{"compound": "Al5 W1", "space_group": "P6322", "system": "vacancies created by randomly removing Al atoms, 6.2 per 100 lattice sites, or 8% of the Al sites, atoms at rest, averaged over directions", "method": "r2SCAN + Kubo-Greenwood on PBEsol geometries", "remark": "not checked against measurements; many defects may have changed form on relaxing", "residual (zero-temperature) resistivity [μΩ cm]": 144, "specific residual resistivity of the defects ρ0/c [μΩ cm per % of sites]": 23}
{"compound": "Al3 Ir1", "space_group": "P63/mmc", "system": "vacancies created by randomly removing Al atoms, 6.2 per 100 lattice sites, or 8% of the Al sites, atoms at rest, averaged over directions", "method": "LDA + Kubo-Greenwood on PBEsol geometries", "remark": "not checked against measurements; over 15% unsure, as the sampled cells differ; the perfect host distorts too", "residual (zero-temperature) resistivity [μΩ cm]": 82.7, "specific residual resistivity of the defects ρ0/c [μΩ cm per % of sites]": 13}
{"compound": "IrAl", "space_group": "Pm-3m", "system": "randomly placed interstitial N atoms, 2.8 per 100 lattice sites, begun on the site that a learned potential chose, atoms at rest, averaged over directions", "method": "LDA + Kubo-Greenwood on PBEsol geometries", "remark": "not checked against measurements; the extrapolation to zero broadening is over 20% unsure; spin-orbit coupling, which is left out, would probably raise it; the interstitials may not be on their most stable site; another site could change it twofold or more; many interstitials left their starting site", "residual (zero-temperature) resistivity [μΩ cm]": 73.4, "specific residual resistivity of the defects ρ0/c [μΩ cm per % of sites]": 26}
{"compound": "rhodium aluminide", "space_group": "Pm-3m", "system": "randomly distributed O interstitials, 6.1 per 100 lattice sites, atoms at rest, averaged over directions", "method": "r2SCAN + Kubo-Greenwood on PBEsol geometries", "remark": "not checked against measurements", "residual (zero-temperature) resistivity [μΩ cm]": 191, "specific residual resistivity of the defects ρ0/c [μΩ cm per % of sites]": 31}
{"compound": "elemental rhodium", "space_group": "Fm-3m", "system": "random substitution of rhodium by silicon, 2.9 per 100 lattice sites, atoms at rest, averaged over directions", "method": "r2SCAN + Kubo-Greenwood on PBEsol geometries", "remark": "not checked against measurements", "residual (zero-temperature) resistivity [μΩ cm]": 10.1, "specific residual resistivity of the defects ρ0/c [μΩ cm per % of sites]": 3.5}
{"compound": "dinickel silicide", "space_group": "Pnma", "system": "vacancies created by randomly removing Si atoms, 6.2 per 100 lattice sites, or 19% of the Si sites, atoms at rest, averaged over directions", "method": "LDA + Kubo-Greenwood on PBEsol geometries", "remark": "not checked against measurements", "residual (zero-temperature) resistivity [μΩ cm]": 96.3, "specific residual resistivity of the defects ρ0/c [μΩ cm per % of sites]": 15}
{"compound": "nickel disilicide", "space_group": "Fm-3m", "system": "vacancies created by randomly removing Ni atoms, 5.8 per 100 lattice sites, or 17% of the Ni sites, atoms at rest, averaged over directions", "method": "PBEsol + Kubo-Greenwood", "remark": "not checked against measurements", "residual (zero-temperature) resistivity [μΩ cm]": 46.3, "specific residual resistivity of the defects ρ0/c [μΩ cm per % of sites]": 8.0}
{"compound": "TiC", "space_group": "Fm-3m", "system": "randomly placed Si atoms on Ti sites, 12.0 per 100 lattice sites, or 24% of the Ti sites, atoms at rest, averaged over directions", "method": "LDA + Kubo-Greenwood on PBEsol geometries", "remark": "not checked against measurements; the extrapolation to zero broadening is over 20% unsure; may be somewhat high, as the method gives the perfect crystal a resistivity too", "residual (zero-temperature) resistivity [μΩ cm]": 45.1, "specific residual resistivity of the defects ρ0/c [μΩ cm per % of sites]": 3.8}
{"compound": "Mo3Si", "space_group": "Pm-3n", "system": "randomly placed Si atoms on Mo sites, 12.0 per 100 lattice sites, or 16% of the Mo sites, atoms at rest, averaged over directions", "method": "LDA + Kubo-Greenwood on PBEsol geometries", "remark": "not checked against measurements", "residual (zero-temperature) resistivity [μΩ cm]": 117, "specific residual resistivity of the defects ρ0/c [μΩ cm per % of sites]": 9.8}
{"compound": "diplatinum silicide", "space_group": "I4/mmm", "system": "random substitution of silicon by platinum, 6.1 per 100 lattice sites, or 18% of the Si sites, atoms at rest, averaged over directions", "method": "LDA + Kubo-Greenwood on PBEsol geometries", "remark": "not checked against measurements; spin-orbit coupling, which is left out, would probably raise it; even the perfect host changes shape in PBEsol, so it may not keep this structure; a cell changed shape, which a film might not allow", "residual (zero-temperature) resistivity [μΩ cm]": 112, "specific residual resistivity of the defects ρ0/c [μΩ cm per % of sites]": 18}
{"compound": "Cu3Al", "space_group": "Pmmn", "system": "randomly placed Al atoms on Cu sites, 6.2 per 100 lattice sites, or 8% of the Cu sites, atoms at rest, averaged over directions", "method": "LDA + Kubo-Greenwood on PBEsol geometries", "remark": "not checked against measurements", "residual (zero-temperature) resistivity [μΩ cm]": 9.9, "specific residual resistivity of the defects ρ0/c [μΩ cm per % of sites]": 1.6}
{"compound": "tungsten silicide", "space_group": "I4/mmm", "system": "randomly distributed O interstitials, 3.2 per 100 lattice sites, atoms at rest, averaged over directions", "method": "r2SCAN + Kubo-Greenwood on PBEsol geometries", "remark": "not checked against measurements; over 15% unsure, as the sampled cells differ; the extrapolation to zero broadening is over 20% unsure; the cells have too few levels near the Fermi level for a sure extrapolation; the host has few or slow carriers, so it may be off severalfold", "residual (zero-temperature) resistivity [μΩ cm]": 122, "specific residual resistivity of the defects ρ0/c [μΩ cm per % of sites]": 38}